Calculated properties

ordered W0.5Mo0.5N (Pmm2); RPBE; atomic volume: 10.4 Å³ per atom
ordered Sc0.5In0.5N (R3m); r2SCAN; atomic volume: 15.1 Å³ per atom